Computed values

TaSe₂ (tantalum diselenide) (R-3m, #166), 2D sheet, 1-layer slab; r²SCAN+D3(BJ); density of states within about 0.2 eV of the Fermi level 0.577 states/eV per atom
SrCaNCl (R3m, #160); DFT-PBEsol; bulk modulus 58 GPa
ordered TiVGe₀.₅Si₀.₅ (P4mm, #99), neutral Ge_Ti defect (next to 4 Ge and 1 Si), simulation box of 24 atoms; DFT (r2SCAN); mean outward shift of the defect site's first shell of neighbours 0.062 Å; largest shift of a host atom 0.085 Å
tin bismuth phosphide (Sn₄Bi₂P) (R-3m, #166), neutral v_Sn defect (3-fold site), 28-site supercell, all Δμ = 0 relative to the elemental phases; hybrid DFT (HSE06) (remark: doubtful: it includes the strain energy of another functional's geometry); defect formation energy 0.7 eV
SrCa2Zn3 (P4/mmm); MACE-MPA-0 (machine-learned potential); bulk modulus 27 GPa
V4Mo (R-3m), (0001) surface, 4.3 Å film; vdW-DF2 (remark: doubtful: it includes the strain energy of another functional's geometry); surface energy 2.7 J/m2
Ni4AuAl3 (P4/mmm), neutral Au vacancy, 32-atom cell, from the pure elements; hybrid DFT (HSE06) (remark: doubtful: it includes the strain energy of another functional's geometry); defect formation energy 1.8 eV
ScPd₆Ga₂ intermetallic (C2/m, #12), (100) facet, 7.6-Å-thick slab; DFT-PBEsol; work function 4.8 eV